Calculated properties

We ran RPBE//r2SCAN+rVV10 on the reaction Si-H* + MgCp2 → Si-Mg(C5H5)* + CpH (ligand exchange on a hydrogen-ended surface) on (111) face of silicon with one hydrogen atom chemisorbed on every outermost atom (lateral cell size 1.15 nm²) (remark: not checked against measurements) and found that its energy barrier relative to the adsorbed reactants is 1.84 eV, its energy of the activated complex with the isolated reactants taken as zero is 2.11 eV, its reverse activation energy relative to the adsorbed products is 1.21 eV and its overall barrier for reaction and desorption, taken as the largest uphill energy difference from any earlier to any later state is 2.11 eV.

We ran HSE06-D3(BJ)//r2SCAN+rVV10 with a ωB97M-V cluster correction on the etch step (*O)2SiF2 + COF2(g) → (*O)SiF3 + *OCOF (COF2 breaking the Si-O back bond) on amorphous SiO2 surface with 4.1 fluorine atoms per square nanometer (at the Si atom initially bonded to two F (1.56, 1.58 Å) and two O (1.60, 1.61 Å), 1.61 Å bond cleaved, 1.45 nm² surface cell) (remark: r2SCAN+rVV10 missed its lab check on barriers; one patch of a glass that a learned potential made; one site of one small amorphous model; the surface is metastable, as it has a lower form) and found that its activation barrier relative to the adsorbed reactants is 1.92 eV, its transition-state energy minus the sum of the isolated reactant energies is 1.62 eV, its reverse activation energy is 1.74 eV and its effective activation energy E_a,eff (greatest rise from any state to any later state) is 1.92 eV.